First-principles data

Q: What does r²SCAN give for interstitial H (charge -1) in amorphous In-Ga-Zn oxide (In:Ga:Zn = 3:1:2) (remark: not checked against measurements; a learned potential made the glass; with the core hole its sign may differ; some sites aren't minima in HSE06; some sites include a lasting rearrangement of the glass; most sites probably have a lower form)?
A: The 1σ scatter of initial-state O 1s core-level binding-energy shifts over 28 sites, each averaged over the O within 4 Å of the defect, with respect to the same atoms in the defect-free structure is 0.07 eV.